Computed values

Crystal	Symmetry	Theory	Site-averaged Gd spin moment (incl. induced contributions) [μB]
NaGd(NH₂)₄	C2/c, #15	r2SCAN	7